Simulation summary

[r2SCAN+rVV10 and r2SCAN] NbSeO5 [P1, No. 1] (remark: signs depend on the cell's orientation): piezoelectric coefficient d31 = 2.6 pC/N, piezoelectric coefficient d32 = -8.8 pC/N, piezoelectric coefficient d33 = 7.2 pC/N, piezoelectric coefficient d34 = 7.1 pC/N, piezoelectric coefficient d35 = 14.0 pC/N, piezoelectric coefficient d36 = 26.2 pC/N
[DFT-r2SCAN] 3R-LaCuO2: directionally averaged linear thermal expansion coefficient α_L at 1300 K = 5.0 ppm/K